{"formula": "MgZn3Se4", "sg": "P-43m", "case": "B on Se's site, an ordered alloy", "xc": "DD-RSH-CAM", "remark": "this charge state isn't settled", "minimum B–Se interatomic distance in charge state +5 [Å]": 1.96, "magnitude of the B displacement from its lattice site for defect charge +5 [Å]": 3.02, "minimum B–Se interatomic distance in charge state +4 [Å]": 2.05, "magnitude of the B displacement from its lattice site for defect charge +4 [Å]": 2.61, "minimum B–Se interatomic distance in charge state +3 [Å]": 1.99, "magnitude of the B displacement from its lattice site for defect charge +3 [Å]": 2.44}